DFT results

With DFT (PBE), we obtain for LiZr₂Si₂ in P4/mbm, No. 127 a density of 4.64 g/cm³, an energy above competing phases of 93 meV/atom, a cohesive energy of 5.29 eV/atom and a states at Fermi level of 0.29 per eV per atom.